First-principles data

| compound | case | method | remark | Hirshfeld atomic charge q(Rh) in the product [e] |
|---|---|---|---|---|
| gas-phase oxidative addition Rh(hfac)(CO)2 + SiH4 → RhH(SiH3)(hfac)(CO)2 | hfac: hexafluoroacetylacetonate | ωB97X-D3(BJ) | - | 0.29 |
| gas-phase reaction of RhCl(PF3)2 with SiH2Cl2 giving the oxidative-addition product RhH(SiHCl2)Cl(PF3)2 | - | ωB97X-D3(BJ) | - | 0.08 |
| the gas-phase oxidative addition RhCp + CH3CH2I → Rh(C2H5)CpI | - | ωB97X-D3(BJ) | - | 0.33 |
| gas-phase oxidative addition Rh(C2H4)2(acac) + SiH4 → RhH(C2H4)2(SiH3)(acac) | acac: acetylacetonate | ωB97X-D3(BJ) | - | 0.34 |
| the gas-phase oxidative addition Rh(CH2CHCH2)(CO)2 + H2O → RhH(CH2CHCH2)(OH)(CO)2 | - | ωB97X-D3(BJ) | a species has a lower, rearranged form | 0.36 |
| gas-phase reaction of RhCl(CO)2 with NH3 giving the oxidative-addition product RhH(NH2)Cl(CO)2 | - | ωB97X-D3(BJ) | - | 0.37 |
| the gas-phase oxidative addition RhCp(CO) + SiH2Cl2 → Rh(SiH2Cl)CpCl(CO) | - | ωB97X-D3(BJ) | - | 0.29 |
| the gas-phase oxidative addition Rh(Me-amd)(CO)2 + NH3 → RhH(Me-amd)(NH2)(CO)2 | Me-amd: N,N'-dimethylacetamidinate | ωB97X-D3(BJ) | a species has a lower, rearranged form | 0.40 |
| gas-phase oxidative addition RhCp(CO) + Si2H6 → Rh(SiH3)2Cp(CO) | - | ωB97X-D3(BJ) | - | 0.23 |